Crystal; Space group; System; expt.; Method; Calculated lowest direct bandgap [eV]
ordered Sn0.1Si0.9; I-4; -; -; HSE06; 1.772
In2Ga3BAs6; Pmm2; -; -; PBE0+SOC; 1.295
Sr2H4SeS3; Cm; uniaxial ε_[001] = -3%, ε⊥ = 0; -; PBE0; 5.207
rhombohedral perovskite lanthanum gallate; -; uniaxially strained by -1% along [0001]; unstrained LaGaO3 (orthorhombic perovskite, Pnma): band gap = 4.4 eV; HSE06; 5.576